Simulation summary

Within HSE06 ΔSCF on r²SCAN+rVV10 geometries, a C atom (bonded to H and 2 C) of intact adsorbed hexafluoroacetylacetone (enol) on F/a-HfO<sub>2</sub> at 6.7 F atoms nm⁻² (adsorbed at a surface density of 0.84 × 10¹⁴ per cm²) (remark: its lab check passed, but had no case like this; one small patch, and a learned potential made the glass; the surface is metastable, as it has a lower form; a bond of the surface opens) is found to have a BE(C 1s) relative to E<sub>vac</sub> of the surface prior to adsorption (single-line experimental calibration) of 290.56 eV.
Within RPBE ΔSCF on r²SCAN+rVV10 geometries, a C atom (bonded to 3 H and C) of intact adsorbed EtSH on bare Pt(111) (coverage 0.94 per nm²) (remark: its lab check passed, but had no case like this) is found to have a C 1s BE (vs. E<sub>F</sub>, one-point calibration to experiment) of 284.42 eV.
Within r²SCAN ΔSCF on r²SCAN+rVV10 geometries, a C atom (bonded to H and 2 C; one of 4 alike) of intact adsorbed benzene on bare Ge(100), with buckled dimers (p(2×2)) (coverage 0.78 per nm²) is found to have a BE(C 1s) relative to E<sub>vac</sub> of the surface prior to adsorption (single-line experimental calibration) of 288.78 eV.
A C atom (bonded to 3 F and C; one of 2 alike) of intact adsorbed hexafluoroacetylacetone (enol) on adsorbate-free Pd(111) (adsorbed at a surface density of 0.95 × 10¹⁴ per cm²) was studied in RPBE ΔSCF on r²SCAN+rVV10 geometries (remark: its lab check passed, but had no case like this), where its C 1s BE (vs. E<sub>F</sub>, one-point calibration to experiment) equals 290.92 eV.